{"compound": "tetragonal BaTiO3", "space_group": "P4mm", "system": "Li on Ti's site", "method": "DD-RSH-CAM", "remark": "the perfect host is probably unstable at 0 K; the carriers may be the host's own; a charge may not be stable", "trap level Et − Ev (+/0) [eV]": 1.16, "trap depth Ec − Et (+/0) [eV]": 3.15}
{"compound": "zinc-blende GaP", "system": "point defect P_Ga, M_tot = 0 μ_B at q = +2, M_tot = 1 μ_B at q = +1", "method": "DD-r2SCAN", "remark": "other motions may carry the capture; such barriers missed their lab check, and real ones can be far lower", "non-radiative electron-capture barrier by Marcus theory, starting from charge state +2 [eV]": 0.45}
{"compound": "gaseous ZnH(NEt2)", "system": "name: (diethylamido)hydridozinc", "method": "binary-encounter-Bethe (BEB) theory on G0W0 levels//ωB97X-D3(BJ)", "remark": "not checked against measurements", "total cross section for ionization by electron impact at 8 eV [Å²]": 0.0328, "total cross section for ionization by electron impact at 10 eV [Å²]": 0.415, "total cross section for ionization by electron impact at 12 eV [Å²]": 0.920, "total cross section for ionization by electron impact at 15 eV [Å²]": 2.65, "total cross section for ionization by electron impact at 20 eV [Å²]": 6.27, "total cross section for ionization by electron impact at 30 eV [Å²]": 11.7}
{"compound": "GaAl3P4", "space_group": "P-43m", "system": "Mg on Al's site, an ordered alloy", "method": "DD-RSH-CAM", "remark": "not converged with the cell's size; this method missed its lab check", "trap level Et − Ev (0/-) [eV]": 0.14, "trap depth Ec − Et (0/-) [eV]": 2.32}
{"compound": "(101) surface of α-cristobalite SiO2 with a single-silanol density of 4.9 nm⁻²", "system": "surface O atom (bonded to H and Si, and to Ga of the adsorbate; donating an H bond to O; 0.1 Å below the adsorbate-free surface's top heavy atom) beside the adsorbed product of the step O-GaEt2* + NH3 → O-GaEt(NH2)* + C2H6 (earlier: GaEt3 binds at O-H and loses Et as C2H6), at a coverage of 0.61/nm²", "method": "PBEsol ΔSCF on r2SCAN+rVV10 geometries", "remark": "its lab check passed, but had no case like this; the product may have lower forms", "O 1s binding energy (referenced to the vacuum level of the adsorbate-free surface, calibrated to one measured line) [eV]": 539.20, "O 1s core-level shift with respect to the substrate line [eV]": 1.26}
{"compound": "amorphous oxide of In and Zn in the atomic ratio 2:1", "system": "O atom (bonded to 2 In and 2 Zn; 3.78 Å from the defect) at an O vacancy (charge +2; the missing O was bonded to 3 In and 1 Zn; nearest metals Zn at 2.1 Å, In at 2.4 Å, In at 2.5 Å, In at 3.0 Å and Zn at 3.7 Å)", "method": "LAK on r2SCAN geometries", "remark": "such values missed their lab check; a learned potential made the glass; includes a lasting rearrangement of the glass", "oxygen-17 quadrupolar coupling C_Q [MHz]": -2.89}
{"compound": "single interstitial Mo atom in a-As2Se3", "system": "net charge +1, Fermi energy at midgap, cell average over ground-state sites", "method": "HSE06 on r2SCAN geometries", "remark": "not checked against measurements; a learned potential made the glass; the guest binds to a flaw of the glass in some cells", "E_sol (ref. free Mo atom) [eV]": -5.40}
{"compound": "bare SnO2(110) in the rutile structure", "system": "ordered monolayer of the phosphonic acid C12H27O3P (R-PO(OH)2 → RPO3H* + H*, R = dodecyl, H* on a surface anion), packing density 3.11 molecules/nm², 2 per supercell", "method": "rev-vdW-DF2", "remark": "sensitive to the slab's thickness; a proton has passed between the heads, so the equation gives their average form", "total number of gauche linkages in the tails [per cell]": 0, "number of adsorbate–surface bonds averaged over the molecules [per molecule]": 1.5, "mean d(O_mol–Sn_surf) [Å]": 2.10}
{"compound": "HCOOH(ads) → HCOO(ads) + H(ads) on acetylacetonate-covered Mo(110) (2.3 ligands/nm²)", "system": "1.75 nm² cell, acac: acetylacetonate", "method": "harmonic transition-state theory on RPBE//rev-vdW-DF2", "remark": "the layer has a lower arrangement that the search missed; the reactant is unbound in this method, so this means little", "200 °C forward rate constant, log10(k/s⁻¹)": 9.7, "300 °C forward rate constant, log10(k/s⁻¹)": 10.3, "400 °C forward rate constant, log10(k/s⁻¹)": 10.7}
{"compound": "transition state in the aqueous oxidation of the Ge-Ge bond of Ge(GeH3)3-GeH3 (a cluster model of germanium) by H2O2 with HCl", "system": "3 further explicit waters, etchant at 1 mol/L, its parts already together, one-step oxidation; at this point: 2 Ge-O bonds form, Ge-Ge breaks and O-O breaks", "method": "ωB97M-V/SMD//B3LYP-D4", "remark": "probably too high, as this functional overestimates saddles with a long O-O bond", "Ge-Ge Wiberg bond order (bond to the leaving group)": 0.77, "net atomic charge of the germanium centre from intrinsic atomic orbitals [e]": -0.07, "leaving-germanium IAO charge [e]": 0.38, "Wiberg bond index (WBI) for the incipient Ge–O bond": 0.17}
{"compound": "diamond cubic Si", "system": "F_i–Zn_Si center, M_tot = 1 μ_B at q = 0, M_tot = 0 μ_B at q = -1", "method": "DFT (r2SCAN)", "remark": "this method missed its lab check", "trap level Et − Ev (0/-) [eV]": 0.25, "trap depth Ec − Et (0/-) [eV]": 0.52}
{"compound": "β-Ga2O3", "space_group": "C2/m", "system": "Zr on Ga's site next to a vacancy of Ga, on the Ga site with 4 O neighbours at a mean 1.84 Å and the Ga site with 4 O neighbours at a mean 1.84 Å, net spin 2 μB at charge 0 and 1 μB at charge -1", "method": "DFT (r2SCAN)", "remark": "it has rearranged away from the named sites; one charge is never the lowest (negative U); from an extrapolated curve; such values missed their lab check", "structural relaxation energy of the q = 0 state from the atomic positions of the q = -1 state [eV]": 0.98, "SHR in charge state 0, from the geometry of charge state -1": 25}
{"compound": "third transition state in the aqueous cleavage of the Si-O bond of Si(OSiH3)3-OSiH3 (a cluster model of SiO2) by HF with H3PO4", "system": "3 further explicit waters, etchant at 1 mol/L, its parts already together, associative path; at this point: Si-O breaks", "method": "B3LYP-D4/C-PCM", "distance between the central Si and the leaving O [Å]": 2.334, "magnitude of the imaginary wavenumber [cm⁻¹]": 95}
{"compound": "O monovacancy near the interface of Al2O3-capped, As-terminated In0.5Ga0.5As(001)", "system": "5.2 Å into amorphous Al2O3 from interface 1, the upper As-terminated In0.5Ga0.5As(001) face against Al2O3", "method": "hybrid DFT (HSE06)", "remark": "one site in one model; shallow levels aren't counted; a lower structure may be missing", "sole stable charge state within the In0.5Ga0.5As band gap [e]": 2}
{"compound": "the reaction Ru(Me-amd)2(CO)2* → Ru(CH3NC(CH3)NCH2)(Me-amd)(CO)2* + H* on Ru(0001) precovered with 23.9 B per nm²", "system": "1.59 nm² cell, Me-amd: N,N'-dimethylacetamidinate", "method": "r2SCAN+rVV10//rev-vdW-DF2", "remark": "the same calculation in rev-vdW-DF2 missed its lab check on clean surfaces' barriers; the surface itself rearranges; the saddle has no imaginary mode on a rigid slab; the search may have missed a lower arrangement of the layer", "activation energy from the adsorbed reactant [eV]": 0.82}
{"compound": "layered hexagonal Al0.75Sc0.25N, held flat, with Zr substituted on 6.25% of cation sites and 2.08% of cation sites left vacant for charge compensation", "system": "film constrained in plane to the (0001) net of the wurtzite phase, equibiaxial strain +2%, alloy modeled by one Al32Sc12Zr3N48 SQS", "method": "DFT (PBEsol)", "remark": "not checked against measurements", "cell parameter a [Å]": 3.349, "c lattice parameter [Å]": 4.390}
{"compound": "gaseous i-C3F7", "system": "name: heptafluoroisopropyl radical", "method": "G0W0@ωB97X-D3(BJ)//ωB97X-D3(BJ)", "remark": "not checked against measurements", "negative of the energy of occupied level 7 relative to vacuum, counted from the highest, degenerate levels grouped [eV]": 17.9, "negative of the energy of occupied level 8 relative to vacuum, counted from the highest, degenerate levels grouped [eV]": 18.8, "negative of the energy of occupied level 9 relative to vacuum, counted from the highest, degenerate levels grouped [eV]": 20.5, "negative of the energy of occupied level 10 relative to vacuum, counted from the highest, degenerate levels grouped [eV]": 21.0, "negative of the energy of occupied level 11 relative to vacuum, counted from the highest, degenerate levels grouped [eV]": 21.5, "negative of the energy of occupied level 12 relative to vacuum, counted from the highest, degenerate levels grouped [eV]": 21.7}
{"compound": "O3 on As-dimer-terminated GaAs(100)-(2×2) with an H coverage of one per dimer", "system": "coverage 0.78 per nm², reacted: split into O2 (on As and Ga) and O (on As and Ga), 1 O-O bond opened", "method": "RPBE-D3//r2SCAN+rVV10", "remark": "not checked against measurements; other products may be lower", "adsorption energy of the reacted state relative to the gas-phase molecule (negative if exothermic) [eV]": -3.69}
{"compound": "Si3H8 adsorbed on Si-terminated C54-TiSi2(111) precovered with 3.9 (Cp) per nm²", "system": "periodic surface cell of 1.82 square nanometres", "method": "rev-vdW-DF2", "remark": "it may split as it lands; the layer has a lower arrangement that the search missed", "maximum Si-H bond length within the adsorbate [Å]": 1.50, "Si–Si bond distance in the adsorbate [Å]": 2.35}
{"compound": "P21/c monoclinic phase of HfO2 with Y dopants at 12.5% of cation sites and charge-neutralizing O vacancies at 3.12% of sites", "system": "in-plane lattice fixed to the polar phase's (111) plane at +2% biaxial strain, most stable orientation of this phase, one Hf28Y4O62 special quasirandom structure", "method": "DFT (LDA)", "remark": "not checked against measurements", "energy referenced to the polar Pca21 film [meV per formula unit]": 13.0}
{"compound": "single interstitial W atom in a-W50Si20N30", "system": "largest-void insertion with ionic relaxation, mean of the per-site values", "method": "PBEsol on r2SCAN geometries", "remark": "not checked against measurements; a learned potential made the glass; an estimate, as the glass settled further at some sites", "dissolution energy relative to bulk W [eV]": 0.40}
{"compound": "SiO2/4H-SiC(1-100)", "system": "C vacancy (charge 0; 5.6 Å into the 4H-SiC from the interface; nearest its centre are Si at 1.8 Å, Si at 1.8 Å and Si at 1.8 Å) in a stack", "method": "PBEsol on HSE06 geometries", "remark": "atoms' shifts narrowly missed their lab check; one small model of the interface", "defect-induced ΔEB(Si 2p) (initial state, one atom 1.8 Å from the defect center, 3rd highest of 3 distinct values there) [eV]": 0.14, "initial-state Si 2p core-level shift (CLS) in binding energy due to the defect for a single atom at 1.8 Å from its centre (2nd highest in value of 3 inequivalent sites there) [eV]": 0.20, "initial-state ΔBE(Si 2p) due to the defect (single atom, highest ΔBE of 3 site types 1.8 Å from defect center) [eV]": 0.37, "defect-induced Si 2p BE shift in the initial-state approximation (one atom, 1.9 Å from the defect center) [eV]": 0.05, "defect-induced C 1s BE shift in the initial-state approximation (one atom, 2.8 Å from the defect center) [eV]": 0.40, "mean defect-induced chemical shift of the carbon 1s binding energy (initial state, 2 atoms at 2.9 Å from the defect centre) [eV]": 0.40}
{"compound": "film of HfO2 on SiO2-covered Si(110)", "system": "O vacancy (charge 0; 3.5 Å into the amorphous HfO2 from the SiO2/HfO2 interface nearest the channel's upper face; nearest its centre are Hf at 2.0 Å, Hf at 2.1 Å and O at 2.1 Å) in a stack", "method": "PBEsol on HSE06 geometries", "remark": "atoms' shifts narrowly missed their lab check; one small model of the interface", "mean defect-induced chemical shift of the oxygen 1s binding energy (initial state, 2 atoms at 3.4 Å from the defect centre) [eV]": -0.10, "defect-induced O 1s BE shift in the initial-state approximation (one atom, 3.6 Å from the defect center) [eV]": 0.48, "defect-induced O 1s BE shift in the initial-state approximation (one atom, 3.8 Å from the defect center) [eV]": -0.20}
{"compound": "amorphous In-Zn oxide (In:Zn = 1:2)", "system": "Zn atom (neighbours O at 1.94, 2.02, 2.03, 2.06 and 2.29 Å; nearest metal Zn at 2.97 Å; 2.92 Å from the defect) at interstitial H (charge +1; as a hydroxyl; nearest metals Zn at 2.3 Å, Zn at 2.5 Å, In at 2.7 Å, In at 2.7 Å and In at 2.7 Å)", "method": "r2SCAN ΔSCF", "remark": "not checked against measurements; a learned potential made the glass; without the cell's charged background, about 0.2 eV higher per unit of positive charge", "Zn 2p core-level binding energy shift relative to the Zn average in the defect-free film [eV]": -0.07}